Computed values

When hexagonal Na3Bi (P63/mmc) is calculated with r²SCAN+rVV10, the nearest neighbours (Na–Bi) is 3.12 Å.

We ran DFT (r2SCAN) on trigonal NaAgSiF6 (P312) and found that its nearest neighbours (Si–F) is 1.70 Å, its nearest neighbours (Ag–F) is 2.39 Å and its nearest neighbours (Na–F) is 2.46 Å.

When Cd3AsI2Br (Pm) is calculated with r²SCAN+rVV10, the nearest neighbours (Cd–As) is 2.54 Å, the nearest neighbours (Cd–Br) is 2.64 Å and the nearest neighbours (Cd–I) is 2.93 Å.

When Ba8Sb5Te (I-4) is calculated with r²SCAN+rVV10, the nearest neighbours (Ba–Sb) is 3.48 Å and the nearest neighbours (Ba–Te) is 3.52 Å.

We ran DFT (r2SCAN) on hexagonal YRhSn (P-62m) and found that its nearest neighbours (Rh–Sn) is 2.75 Å and its nearest neighbours (Y–Rh) is 2.98 Å.

When triclinic C40H18F10O8 (P-1) is calculated with r²SCAN+rVV10, the nearest neighbours (C–H) is 1.08 Å, the nearest neighbours (C–C) is 1.21 Å, the nearest neighbours (C–O) is 1.21 Å and the nearest neighbours (C–F) is 1.33 Å.

We ran DFT (r2SCAN) on cubic YMgIrPd (F-43m) and found that its nearest neighbours (Mg–Ir) is 2.87 Å, its nearest neighbours (Y–Ir) is 2.87 Å and its nearest neighbours (Y–Pd) is 2.87 Å.

When monoclinic BaGeP (P21/m) is calculated with r²SCAN+rVV10, the nearest neighbours (Ge–P) is 2.22 Å and the nearest neighbours (Ba–P) is 3.18 Å.

When cubic Co10B3Sb (Fm-3m) is calculated with DFT (r2SCAN), the nearest neighbours (Co–B) is 2.05 Å and the nearest neighbours (Co–Sb) is 2.42 Å.

When rhombohedral Rb2PtNp3O12 (R-3m) is calculated with DFT (r2SCAN), the nearest neighbours (Pt–O) is 1.98 Å, the nearest neighbours (Np–O) is 1.99 Å and the nearest neighbours (Rb–O) is 3.30 Å.

When orthorhombic LiCeZrS4 (Imma) is calculated with DFT (r2SCAN), the nearest neighbours (Li–S) is 2.46 Å, the nearest neighbours (Zr–S) is 2.56 Å and the nearest neighbours (Ce–S) is 2.81 Å.

When monoclinic C17H16Br2N2 (P21) is calculated with r²SCAN+rVV10, the nearest neighbours (C–H) is 1.08 Å, the nearest neighbours (C–C) is 1.38 Å, the nearest neighbours (C–N) is 1.42 Å and the nearest neighbours (C–Br) is 1.90 Å.

When B19 TiPd (Pmma) is calculated with DFT (r2SCAN), the nearest neighbours (Ti–Pd) is 2.73 Å.

When Sc3O4I (Cmcm) is calculated with DFT (r2SCAN), the nearest neighbours (Sc–O) is 2.06 Å and the nearest neighbours (Sc–I) is 3.16 Å.

We ran DFT (r2SCAN) on tetragonal Ce2Ir2Pb (P4/mbm) and found that its nearest neighbours (Ce–Ir) is 2.84 Å and its nearest neighbours (Ir–Pb) is 3.04 Å.

We ran DFT (r2SCAN) on monoclinic NaCeVO5 (C2/c) and found that its nearest neighbours (V–O) is 1.71 Å, its nearest neighbours (Ce–O) is 2.11 Å and its nearest neighbours (Na–O) is 2.32 Å.